Computed values

[LDA] CdHg2Se3 (space group Cmc21): E_form = -0.32 eV per atom
[PET-OMat-S (machine-learned potential)] Ti3Se5Te (space group P31m) (remark: doubtful: it includes the strain energy of another functional's geometry): E_form = -1.04 eV per atom